Computed values

crystal; system; theory; remark; result
dissociation of adsorbed NH3 into NH2* and H* on Al-terminated Al3Ti(110); -; harmonic transition-state theory on optB88-vdW//rev-vdW-DF2; the same calculation in rev-vdW-DF2 missed its lab check on barriers; "log10 of the forward rate constant in s⁻¹ at 200 °C 2.0; log10 of the forward rate constant in s⁻¹ at 300 °C 3.7; log10 of the forward rate constant in s⁻¹ at 400 °C 5.0; log10 of the backward rate constant in site⁻¹ s⁻¹ at 300 °C and unit coverages 0.4; log10 of the reactive sticking coefficient at 300 °C -4.6"
Mo(C6H6)(CO)* → Mo(C6H6)* + CO* on Mo(110); -; harmonic transition-state theory on optB88-vdW//rev-vdW-DF2; "the same calculation in rev-vdW-DF2 missed its lab check on barriers; close to its periodic image, so may depend on the cell's size; an earlier saddle may be higher"; "log10 of the forward rate constant in s⁻¹ at 200 °C 6.9; log10 of the forward rate constant in s⁻¹ at 300 °C 8.1; log10 of the forward rate constant in s⁻¹ at 400 °C 8.9"
decomposition of chemisorbed or physisorbed CH3CCCCH2 to surface-bound CH2CCCCH2 and H on Co/Si-terminated CoSi2(110); -; harmonic transition-state theory on RPBE//rev-vdW-DF2; -; "log10 of the forward rate constant in s⁻¹ at 200 °C 3.0; log10 of the forward rate constant in s⁻¹ at 300 °C 4.7; log10 of the forward rate constant in s⁻¹ at 400 °C 5.9; log10 of the backward rate constant in site⁻¹ s⁻¹ at 300 °C and unit coverages 10.2"
elementary step *AlH(Me-amd) → *AlH + *Me-amd on Rh(111); Me-amd: N,N'-dimethylacetamidinate; harmonic transition-state theory on RPBE//rev-vdW-DF2; DFT didn't follow the whole path; "log10 of the forward rate constant in s⁻¹ at 200 °C -6.4; log10 of the forward rate constant in s⁻¹ at 300 °C -3.4; log10 of the forward rate constant in s⁻¹ at 400 °C -1.3; log10 of the backward rate constant in site⁻¹ s⁻¹ at 300 °C and unit coverages 9.7"
surface step WCl6* + Zn* → WCl5* + ZnCl* on the (110) face of tungsten; -; harmonic transition-state theory on RPBE//rev-vdW-DF2; only an estimate, as no saddle converged; "200 °C forward rate constant per site at unit coverages, log10(k/s⁻¹) 11.7; 300 °C forward rate constant per site at unit coverages, log10(k/s⁻¹) 11.8; 400 °C forward rate constant per site at unit coverages, log10(k/s⁻¹) 11.9; log10 of the backward rate constant in site⁻¹ s⁻¹ at 300 °C and unit coverages -12.2"
surface reaction Al(CH3CH(CH2)CH3)2(ads) + CuI(ads) → Al(CH3CH(CH2)CH3)2I(ads) + Cu(ads) on θ-CuAl2(001) with Al termination; -; harmonic transition-state theory on RPBE//rev-vdW-DF2; the barrier may be too low, as DFT didn't follow the whole path; "200 °C forward rate constant per site at unit coverages, log10(k/s⁻¹) -0.2; 300 °C forward rate constant per site at unit coverages, log10(k/s⁻¹) 1.8; 400 °C forward rate constant per site at unit coverages, log10(k/s⁻¹) 3.2"
Ru(CO)_ads → Ru_ads + CO_ads step on the Al-terminated RuAl(100) surface; -; harmonic transition-state theory on RPBE//rev-vdW-DF2; -; "log10 of the forward rate constant in s⁻¹ at 200 °C -10.9; log10 of the forward rate constant in s⁻¹ at 300 °C -7.0; log10 of the forward rate constant in s⁻¹ at 400 °C -4.2; log10 of the backward rate constant in site⁻¹ s⁻¹ at 300 °C and unit coverages 4.7"
C2H4_ad → 2 CH2_ad on Si/Ti-terminated Ti5Si3(0001); -; harmonic transition-state theory on rev-vdW-DF2; "this method missed its lab check on barriers; the program warned about an electronic state"; "log10 of the forward rate constant in s⁻¹ at 200 °C 1.0; log10 of the forward rate constant in s⁻¹ at 300 °C 3.2; log10 of the forward rate constant in s⁻¹ at 400 °C 4.7; log10 of the backward rate constant in site⁻¹ s⁻¹ at 300 °C and unit coverages -3.7; log10 of the reactive sticking coefficient at 300 °C 0.0"
the reaction Al(C2H5)3Cl* + RhCl2* → Al(C2H5)2Cl* + Rh(C2H5)Cl2* on Al/Rh-terminated RhAl(110); -; harmonic transition-state theory on RPBE//rev-vdW-DF2; "the saddle is only one stage's, and another may be higher; DFT didn't follow the whole path"; "200 °C forward rate constant per site at unit coverages, log10(k/s⁻¹) 3.7; 300 °C forward rate constant per site at unit coverages, log10(k/s⁻¹) 5.4; 400 °C forward rate constant per site at unit coverages, log10(k/s⁻¹) 6.6; log10 of the backward rate constant in site⁻¹ s⁻¹ at 300 °C and unit coverages 1.1"
reaction Al(C2H5)2(EtCp)* → Al(C2H5)(EtCp)* + C2H5* on Al/Ir-terminated IrAl(110); -; harmonic transition-state theory on RPBE//rev-vdW-DF2; -; "log10 of the forward rate constant in s⁻¹ at 200 °C 9.0; log10 of the forward rate constant in s⁻¹ at 300 °C 9.8; log10 of the forward rate constant in s⁻¹ at 400 °C 10.4; log10 of the backward rate constant in site⁻¹ s⁻¹ at 300 °C and unit coverages 4.8; log10 of the reactive sticking coefficient at 300 °C -3.8"
*CF3 → *CF2 + *F over Cu(111); -; harmonic transition-state theory on RPBE//rev-vdW-DF2; -; "log10 of the forward rate constant in s⁻¹ at 200 °C 6.4; log10 of the forward rate constant in s⁻¹ at 300 °C 7.6; log10 of the forward rate constant in s⁻¹ at 400 °C 8.4; log10 of the backward rate constant in site⁻¹ s⁻¹ at 300 °C and unit coverages 11.0"
surface reaction CH3NH2_ads → CH3_ads + NH2_ads at the Al/Sc-terminated (111) surface of Al3Sc; -; harmonic transition-state theory on RPBE//rev-vdW-DF2; -; "log10 of the forward rate constant in s⁻¹ at 200 °C -6.7; log10 of the forward rate constant in s⁻¹ at 300 °C -3.1; log10 of the forward rate constant in s⁻¹ at 400 °C -0.7; log10 of the backward rate constant in site⁻¹ s⁻¹ at 300 °C and unit coverages -6.8; log10 of the reactive sticking coefficient at 300 °C -14.3"
SiH3SiH* decomposition to SiH3* + SiH* on an Si-terminated PtSi(011) slab with axes labelled so that b < a < c; -; harmonic transition-state theory on RPBE//rev-vdW-DF2; -; "log10 of the forward rate constant in s⁻¹ at 200 °C 9.2; log10 of the forward rate constant in s⁻¹ at 300 °C 9.8; log10 of the forward rate constant in s⁻¹ at 400 °C 10.2; log10 of the backward rate constant in site⁻¹ s⁻¹ at 300 °C and unit coverages 5.4"
surface step CH2* + O* → CH* + OH* on the (0001) face of cobalt; -; harmonic transition-state theory on r2SCAN+rVV10//rev-vdW-DF2; the same calculation in rev-vdW-DF2 missed its lab check on barriers; "200 °C forward rate constant per site at unit coverages, log10(k/s⁻¹) 2.8; 300 °C forward rate constant per site at unit coverages, log10(k/s⁻¹) 4.6; 400 °C forward rate constant per site at unit coverages, log10(k/s⁻¹) 5.9; log10 of the backward rate constant in site⁻¹ s⁻¹ at 300 °C and unit coverages 3.8"
SiH3N(CH3)2* decomposition to N(CH3)2* + SiH3* on an Si-terminated IrSi(011) slab with axes labelled so that b < a < c; -; harmonic transition-state theory on r2SCAN+rVV10//rev-vdW-DF2; "the same calculation in rev-vdW-DF2 missed its lab check on barriers; a pose with a barely broken bond is lower; it probably has a faster way to split; only an estimate, as no saddle converged"; "log10 of the forward rate constant in s⁻¹ at 200 °C 11.2; log10 of the forward rate constant in s⁻¹ at 300 °C 11.5; log10 of the forward rate constant in s⁻¹ at 400 °C 11.7"
*RuO2 → *RuO + *O over Ru(10-11); -; harmonic transition-state theory on RPBE//rev-vdW-DF2; -; "log10 of the forward rate constant in s⁻¹ at 200 °C 9.3; log10 of the forward rate constant in s⁻¹ at 300 °C 10.0; log10 of the forward rate constant in s⁻¹ at 400 °C 10.6; log10 of the backward rate constant in site⁻¹ s⁻¹ at 300 °C and unit coverages 8.4; log10 of the reactive sticking coefficient at 300 °C 0.0"
*CHCHCHCHCHCH → *CHCHCHCHCHC + *H over Ni(111); -; harmonic transition-state theory on RPBE//rev-vdW-DF2; -; "log10 of the forward rate constant in s⁻¹ at 200 °C 7.3; log10 of the forward rate constant in s⁻¹ at 300 °C 8.3; log10 of the forward rate constant in s⁻¹ at 400 °C 9.1; log10 of the backward rate constant in site⁻¹ s⁻¹ at 300 °C and unit coverages 8.0"
elementary step W(CH2)(CH3)* + * → W(CH3)* + CH2* on tetragonal WSi2(112) with Si termination; -; harmonic transition-state theory on RPBE//rev-vdW-DF2; -; "log10 of the forward rate constant in s⁻¹ at 200 °C 2.2; log10 of the forward rate constant in s⁻¹ at 300 °C 4.2; log10 of the forward rate constant in s⁻¹ at 400 °C 5.7"
the reaction Br2* → 2 Br* on Si-terminated tetragonal MoSi2(112); -; harmonic transition-state theory on r2SCAN+rVV10//rev-vdW-DF2; "the same calculation in rev-vdW-DF2 missed its lab check on barriers; the path may rise further; only an estimate, as no saddle converged"; "log10 of the forward rate constant in s⁻¹ at 200 °C 11.9; log10 of the forward rate constant in s⁻¹ at 300 °C 12.0; log10 of the forward rate constant in s⁻¹ at 400 °C 12.0; log10 of the backward rate constant in site⁻¹ s⁻¹ at 300 °C and unit coverages -12.8; log10 of the reactive sticking coefficient at 300 °C 0.0"
the reaction Mo((CH3)3CN)2(N(CH3)2)* → Mo((CH3)3CN)(N(CH3)2)* + (CH3)3CN* on Si-terminated Mo3Si(110); -; harmonic transition-state theory on rev-vdW-DF2; this method missed its lab check on barriers; "log10 of the forward rate constant in s⁻¹ at 200 °C 3.6; log10 of the forward rate constant in s⁻¹ at 300 °C 5.1; log10 of the forward rate constant in s⁻¹ at 400 °C 6.2; log10 of the backward rate constant in site⁻¹ s⁻¹ at 300 °C and unit coverages -0.9"
decomposition of chemisorbed or physisorbed CCNH2 to surface-bound CCNH and H on Ni/Si-terminated NiSi(111); -; harmonic transition-state theory on optB88-vdW//rev-vdW-DF2; the same calculation in rev-vdW-DF2 missed its lab check on barriers; "log10 of the forward rate constant in s⁻¹ at 200 °C 3.5; log10 of the forward rate constant in s⁻¹ at 300 °C 5.1; log10 of the forward rate constant in s⁻¹ at 400 °C 6.3; log10 of the backward rate constant in site⁻¹ s⁻¹ at 300 °C and unit coverages 0.6"
the reaction NbI5* + Si* → NbI4* + SiI* on Si-terminated NbSi2(10-12); -; harmonic transition-state theory on RPBE//rev-vdW-DF2; only an estimate, as no saddle converged; "200 °C forward rate constant per site at unit coverages, log10(k/s⁻¹) 3.9; 300 °C forward rate constant per site at unit coverages, log10(k/s⁻¹) 5.5; 400 °C forward rate constant per site at unit coverages, log10(k/s⁻¹) 6.5"
ligand-loss step on N/Ti-terminated TiN(100) (Ti(CH3CH(CH3)O)(NH)* → Ti(NH)* + CH3CH(CH3)O*); -; harmonic transition-state theory on RPBE//rev-vdW-DF2; -; "log10 of the forward rate constant in s⁻¹ at 200 °C -11.1; log10 of the forward rate constant in s⁻¹ at 300 °C -6.9; log10 of the forward rate constant in s⁻¹ at 400 °C -4.0; log10 of the backward rate constant in site⁻¹ s⁻¹ at 300 °C and unit coverages 4.8"
reaction SiO* → O* + Si* on Ru/Si-terminated CsCl-type RuSi(110); -; harmonic transition-state theory on r2SCAN+rVV10//rev-vdW-DF2; "the same calculation in rev-vdW-DF2 missed its lab check on barriers; a pose that displaces a surface atom is lower"; "log10 of the forward rate constant in s⁻¹ at 200 °C 2.6; log10 of the forward rate constant in s⁻¹ at 300 °C 4.2; log10 of the forward rate constant in s⁻¹ at 400 °C 5.4"
the reaction CH2C(CH)O* + O* → CH2C(C)O* + OH* on Pt(111); -; harmonic transition-state theory on r2SCAN+rVV10//rev-vdW-DF2; the same calculation in rev-vdW-DF2 missed its lab check on barriers; "200 °C forward rate constant per site at unit coverages, log10(k/s⁻¹) -1.9; 300 °C forward rate constant per site at unit coverages, log10(k/s⁻¹) 0.8; 400 °C forward rate constant per site at unit coverages, log10(k/s⁻¹) 2.6; log10 of the backward rate constant in site⁻¹ s⁻¹ at 300 °C and unit coverages 0.2"
surface reaction CH3CH(CH)NCH_ads → CH3CHCH_ads + HCN_ads at the Al/Co-terminated (110) surface of CoAl; -; harmonic transition-state theory on r2SCAN+rVV10//rev-vdW-DF2; "the same calculation in rev-vdW-DF2 missed its lab check on barriers; the slab's lower magnetic state isn't used"; "log10 of the forward rate constant in s⁻¹ at 200 °C 9.9; log10 of the forward rate constant in s⁻¹ at 300 °C 10.5; log10 of the forward rate constant in s⁻¹ at 400 °C 11.0; log10 of the backward rate constant in site⁻¹ s⁻¹ at 300 °C and unit coverages 0.5"
reaction Co(iPr-amd)* + H* → Co* + HiPr-amd* on Co/Si-terminated CoSi(100); HiPr-amd: N,N'-diisopropylacetamidine, iPr-amd: N,N'-diisopropylacetamidinate; harmonic transition-state theory on rev-vdW-DF2; "this method missed its lab check on barriers; only an estimate, as no saddle converged"; "200 °C forward rate constant per site at unit coverages, log10(k/s⁻¹) -7.3; 300 °C forward rate constant per site at unit coverages, log10(k/s⁻¹) -3.5; 400 °C forward rate constant per site at unit coverages, log10(k/s⁻¹) -0.9; log10 of the backward rate constant in site⁻¹ s⁻¹ at 300 °C and unit coverages 3.4"
dissociation of adsorbed CH3CCH into adsorbed CH3CC and H on Al/Ni-terminated NiAl(110) with 12.8 preadsorbed Al atoms per nm²; 0.94 nm² cell; harmonic transition-state theory on rev-vdW-DF2; this method missed its lab check on clean surfaces' barriers; "log10 of the forward rate constant in s⁻¹ at 200 °C -5.7; log10 of the forward rate constant in s⁻¹ at 300 °C -2.4; log10 of the forward rate constant in s⁻¹ at 400 °C -0.2; log10 of the backward rate constant in site⁻¹ s⁻¹ at 300 °C and unit coverages 3.5; log10 of the reactive sticking coefficient at 300 °C -3.7"
dissociation of adsorbed cyclo[C(CHCH)CCHCHCH] into cyclo[C(CCH)CCHCHCH]* and H* on Ir(211); -; harmonic transition-state theory on r2SCAN+rVV10//rev-vdW-DF2; the same calculation in rev-vdW-DF2 missed its lab check on barriers; "log10 of the forward rate constant in s⁻¹ at 200 °C 8.1; log10 of the forward rate constant in s⁻¹ at 300 °C 9.0; log10 of the forward rate constant in s⁻¹ at 400 °C 9.7; log10 of the backward rate constant in site⁻¹ s⁻¹ at 300 °C and unit coverages 3.6"
SiCl3F* -> SiCl3* + F* on RhSi(011) with the MnP structure, Si-terminated, in the b < a < c setting; -; harmonic transition-state theory on rev-vdW-DF2; "this method missed its lab check on barriers; further bonds break past the saddle"; "log10 of the forward rate constant in s⁻¹ at 200 °C 3.1; log10 of the forward rate constant in s⁻¹ at 300 °C 4.7; log10 of the forward rate constant in s⁻¹ at 400 °C 5.8; log10 of the backward rate constant in site⁻¹ s⁻¹ at 300 °C and unit coverages -5.1; log10 of the reactive sticking coefficient at 300 °C -8.1"
reaction Ti(N(CH3)2)2Cl2* + SiCl3* → Ti(N(CH3)2)2Cl* + SiCl4* on Si-terminated C54-TiSi2(111); -; harmonic transition-state theory on RPBE//rev-vdW-DF2; further bonds break past the saddle; "200 °C forward rate constant per site at unit coverages, log10(k/s⁻¹) -4.3; 300 °C forward rate constant per site at unit coverages, log10(k/s⁻¹) -1.1; 400 °C forward rate constant per site at unit coverages, log10(k/s⁻¹) 1.1; log10 of the backward rate constant in site⁻¹ s⁻¹ at 300 °C and unit coverages 2.5"
dissociation of adsorbed CH3C(C)CH3 into CH3C(C)CH2* and H* on Si-terminated TaSi2(10-12); -; harmonic transition-state theory on r2SCAN+rVV10//rev-vdW-DF2; the same calculation in rev-vdW-DF2 missed its lab check on barriers; "log10 of the forward rate constant in s⁻¹ at 200 °C 6.9; log10 of the forward rate constant in s⁻¹ at 300 °C 8.1; log10 of the forward rate constant in s⁻¹ at 400 °C 8.9"